crystal, system, functional, remark, ⁶¹Ni principal hyperfine coupling constant of smallest magnitude [MHz], ⁶¹Ni principal hyperfine coupling constant of intermediate magnitude [MHz], ⁶¹Ni principal hyperfine coupling constant (largest in magnitude) [MHz], core-polarization contribution to the ⁶¹Ni isotropic hyperfine coupling constant [MHz]
wurtzite AlN, "Ni atom occupying an Al lattice site (NiAl), charge -1, spin 1, about Cs symmetry, nucleus: Ni with 4 N at 2.01 to 2.03 Å, part of the defect and with the most spin", DFT-HSE06, "transition-metal guests' couplings missed their lab check; much of the isotropic part may be the PAW potential's error; the orbital term is left out, and may be large", 29.9, 43.9, 72.8, 82.7
c-Si, "Ni-Zn pair (Ni_i–Zn_Si), charge 0, spin 1, about C3v symmetry, nucleus: Ni with 1 Zn at 2.30 Å and 6 Si at 2.48 to 2.59 Å, part of the defect and with the most spin", DFT-HSE06, "transition-metal guests' couplings missed their lab check; the ground state is unsure; much of the isotropic part may be the PAW potential's error; the orbital term is left out, and may be large", 22.6, 52.2, 52.2, 39.7